Task: estimate the HSE06//r2SCAN+rVV10 result for the removal of one surface atom as SiH(g) on asymmetric-dimer Si$_{0.5}$Ge$_{0.5}$(100)-p(2×2) dosed from the pristine state to 1.6 adsorbed H per nm² (1.23 nm² supercell) (remark: not checked against measurements; an upper bound; one random arrangement of the alloy).
Answer: E$_{rem}$, lowest value among the sites found, any ligands sourced from the surface 6.21 eV

Q: What does HSE06 hybrid DFT give for a nearest-neighbor Ca$_{Ga}$–Ge$_{Ga}$ pair in beta-Ga$_2$O$_3$ (most favourable atomic arrangement for each defect charge) (remark: not checked against measurements)?
A: The defect relaxation volume for q = 0 is 11.4 Å3, the slope of the defect formation energy versus biaxial strain in the (001) plane (tensile positive) for charge state 0 is -212 meV/% and the formation energy change per unit tensile strain under [100] uniaxial stress, defect charge 0 is -50 meV/%.

Task: estimate the rev-vdW-DF2 result for PtF$_2$(a) → PtF(a) + F(a) on the Pt(111) facet (remark: this method puts whole depositions too far uphill).
Answer: energy change of the surface reaction, each species adsorbed on its own -0.01 eV

Task: estimate the r2SCAN ΔSCF result for an O atom (neighbours Ga at 1.81 Å (which has 4 O), Ga at 1.92 Å (4 O), Zn at 2.05 Å (3 O); 2.45 Å from the defect) at interstitial H (charge -1; as H on metal; nearest metals Zn at 1.6 Å, Ga at 1.9 Å, Ga at 2.9 Å, Ga at 2.9 Å and Ga at 3.0 Å) in amorphous Ga-Zn mixed oxide with a molar Ga-to-Zn ratio of 2:1 (remark: not checked against measurements; a learned potential made the glass; usually not the lowest form at this charge; without the cell's charged background, about 0.2 eV higher per unit of positive charge).
Answer: O 1s BE shift vs. mean O BE of the defect-free film -0.85 eV

Q: What does r2SCAN meta-GGA give for Al on Si's site next to a vacancy of N in Si2N2O (space group Cmc21) (charge 0, C1 symmetry)?
A: The Al–O bond length at the defect is 1.676 Å and the total spin magnetic moment is 0 Bohr magnetons.

Task: estimate the r2SCAN meta-GGA result for an O atom (of a hydroxyl; neighbours In at 2.25 Å (which has 5 O), In at 2.28 Å (6 O), In at 2.36 Å (7 O); H at 1.013 Å; 1.01 Å from the defect) at interstitial H (charge -1; as a hydroxyl; nearest metals In at 2.5 Å, In at 2.5 Å, In at 2.6 Å, In at 2.8 Å and In at 3.2 Å) in amorphous In-Ga mixed oxide with a molar In-to-Ga ratio of 3:1 (remark: not checked against measurements; a learned potential made the glass; metals trap two of the electrons, and in HSE06 such forms are almost never as stable as charge +1; includes a lasting rearrangement of the glass; without the cell's charged background, about 0.2 eV higher per unit of positive charge; with the core hole its sign may differ).
Answer: initial-state O 1s core-level shift (CLS) from the mean O binding energy in the defect-free film 0.05 eV and O 1s binding energy shift without final-state effects, relative to the same atom in the absence of the defect 0.51 eV

Task: estimate the rev-vdW-DF2 result for HCOOH* dissociation to HCOO* + H* on CO/Mo(110) with 7.1 CO species/nm² (supercell area of 1.12 nm²) (remark: this method missed its lab check on clean surfaces' barriers; the layer rearranges into a higher form than its reference, and a lower one may exist; any barrier to entering the layer is left out).
Answer: saddle-point energy with respect to the gaseous reactant -0.79 eV

Task: estimate the r2SCAN ΔSCF on r2SCAN+rVV10 geometries result for a C atom (in C2H8NSi; bonded to 3 H and N; one of 2 alike) of reacted SiH3(NMe2) (split into C2H8NSi (on O) and H (on Si)) on dehydrated amorphous SiO$_2$ with strained, exposed Si sites and 1.4 free OH/nm² (surface coverage 0.69 nm⁻²) (remark: its lab check passed, but had no case like this; one small patch, and a learned potential made the glass; the surface is metastable, as it has a lower form; other products may be lower).
Answer: binding energy E$_b$ of the carbon 1s level with respect to the vacuum level of the surface without adsorbates (calibrated to one measured line) 291.35 eV